Simulation summary

[r2SCAN ΔSCF on r2SCAN+rVV10 geometries] clean RuAl(110) slab, surface Ru atom (bonded to 6 Al and 4 Ru, and to O of the adsorbate; 0.1 Å above the adsorbate-free surface's top heavy atom) beside intact adsorbed H2O, adsorbate coverage of 1.00 per nm² (remark: its lab check passed, but had no case like this): E_B(Ru 3d5/2) − E_B(substrate Ru 3d5/2) = 0.11 eV, Ru 3d5/2 CLS in the initial-state approximation, relative to the substrate peak = 0.26 eV, Ru 3d5/2 final-state shift vs. the substrate line = -0.15 eV